With DFT (r2SCAN), we obtain for one extra Mn atom in trinickel silicide in Pm-3m (occupying a Ni site after displacing its Ni atom) a q_Bader(Mn) of 0.76 e, a magnetic moment on the Mn atom of 3.40 Bohr magnetons, a relaxation volume ΔV_rel of 22.3 Å^3, a shortest Mn-Ni interatomic distance of 2.49 Å and a shortest Mn-Si interatomic distance of 2.60 Å.